[r²SCAN+rVV10] Mg2GaSbO6 in R3: crystal density = 5.34 g/cm3, energy above the convex hull of competing phases = -2 meV atom⁻¹, cohesive energy = 5.04 eV atom⁻¹